At the HSE06 ΔSCF level, a Si atom (bonded to 2 O at 1.65 Å, 1 B at 1.98 Å and 1 Si at 2.41 Å; bonded to the added B; 0.5 Å into the amorphous SiO2 from the interface) at a Si dangling bond (backed by three Si, a centre of the Pb family) with B in place of the Si (charge 0; 1.2 Å into the Si from the interface) in a stack of structural model 3 of SiO2 on (001)-oriented Si (remark: atoms' shifts narrowly missed their lab check; one small model of the interface; the frozen core made Si's shifts 12% too large in test molecules) shows a Si 2p BE shift vs. the same atom without the defect of -0.03 eV.